1. Pa-3 MgTe2(100) on Pnma SrIn2O4(001): r²SCAN+rVV10 with HSE06 band edges valence band offset Ev(film) − Ev(substrate) 2.32 eV, conduction band offset Ec(film) − Ec(substrate) 0.57 eV
2. W(110) on V-ended SrVO3(001) (cubic perovskite structure): r²SCAN+rVV10 W_sep 3.62 J/m^2, adhesion energy Wad (capped at twice the metal's surface energy) 3.62 J/m^2, contact angle 94 deg, equilibrium interfacial distance d0 1.77 Å
3. hafnium oxide covered by Hf₃Mg: r²SCAN with HSE06 band edges (remark: a learned potential made the glass; doubtful) barrier height ΦBp 4.481 eV
4. cubic lithium sulfide (111) covered by D0a TaNi₃(010): r²SCAN+rVV10 minimum atom–atom distance between film and substrate 2.26 Å, dipole-induced potential shift at the interface 2.82 eV
5. Ge substituting for Al or Ga at the AlAs/GaAs(001) interface, 1.56 × 10¹⁴ atoms per square centimeter: HSE06 energy at the Ga site in bulk GaAs relative to the main interface site 0.03 eV, energy for Ga-site substitution in the second GaAs atomic layer with respect to the main interfacial site 0.03 eV, site energy w.r.t. the main interface site (substituting for Al, 1st AlAs atomic layer) 0.00 eV, energy at the Al site in bulk AlAs relative to the main interface site 0.00 eV
6. Im-3m Ra(100) on P41212 SiO2(001): r²SCAN+rVV10 with HSE06 band edges (remark: this method failed a lab check: a barrier's change between two metals on one substrate) barrier height ΦBn 1.17 eV, barrier height ΦBp 6.39 eV
7. I-42d CuGaSe2(110) on P-4m2 InGaSb2(100) [zincblende (110)]: r²SCAN+rVV10 W_sep 0.46 J/m^2, minimum atom–atom distance between film and substrate 2.56 Å, dipole-induced potential shift at the interface 0.25 eV
8. ZrNi₂Ga/diamond(110) Schottky contact: r²SCAN γ_int 3.60 J/m^2
9. monolayer GaSe on NbS2: r²SCAN+rVV10 ideal work of separation (unrelaxed) 0.265 J/m^2, monolayer–substrate separation 3.34 Å, work function Φ of the contact 6.294 eV, E_vac(with sheet) − E_vac(without sheet) -0.552 eV
10. CuPd(110) on SiO2(0001) (quartz structure): r²SCAN+rVV10 (remark: this method failed a lab check: a work of adhesion's change between two substrates) W_sep 0.39 J/m^2, adhesion energy Wad (capped at twice the metal's surface energy) 0.39 J/m^2, contact angle 143 deg
11. Hf₀.₆Mg₀.₄O₁.₆ on top of silicon: dielectric-dependent PBE0 (remark: a learned potential made the glass; this method failed its lab check) calculated dielectric film band gap (Eg) 6.239 eV
12. hafnium oxide covered by largely disordered AlMg: r²SCAN with HSE06 band edges (remark: a learned potential made the glass; doubtful) barrier height ΦBp 4.606 eV